First-principles data

tetragonal C2Nb2V (P4/mbm, tetragonal) was studied in PET-MAD-S 1.6 (machine-learned potential), where its Debye temperature Θ_D from the average sound velocity equals 608.4 K.